DFT results

| crystal | symmetry | system | theory | electron work function [eV] |
|---|---|---|---|---|
| TiIrAu | - | slab model of the (100) surface, thickness t ≈ 13 Å (ordered-cell indices), Pt substitution at the outermost Au sites | DFT-HSE06 | 4.73 |
| HfNb4N5 (100) | I4/m, No. 87 | slab thickness = 10.5 Å | EV93 | 2.68 |
| BaPt2Zn4 | - | slab model of the (100) surface, thickness t ≈ 8 Å (ordered-cell indices), Cd substitution at the outermost Zn sites | DFT-HSE06 | 3.70 |
| L12 Mn3Sb (111) | - | slab thickness = 6.5 Å | DFT (LDA) | 4.26 |